Calculated properties

transition-state theory on r2SCAN+rVV10 predicts that one HCl molecule in non-crystalline GeSe2 (at one supercell's bottleneck, with a closest H–Se contact of 2.04 Å and its centre 2.19 Å from the nearest atom of the empty host) (remark: not checked against measurements; a learned potential made the glass; uncertain by an order of magnitude or more; a real film may be far more permeable) has a log10 of that cell's dilute-gas permeability in mol/(m s Pa) at 200 °C of -18.9 and a log10 of that cell's dilute-gas permeability in mol/(m s Pa) at 400 °C of -17.8.